PaAt4 (C2/m)
functional: r2SCAN+rVV10 shifted to the HSE06 gap
theoretical onset energy in excess of the band gap E_g: 0.08 eV
direct absorption onset at α = 10 μm⁻¹: 3.66 eV
α at 589 nm (direct transitions only): 0.00 per μm
maximum theoretical PV efficiency for a 0.5-micrometer-thick absorber (direct absorption only): 6.4 %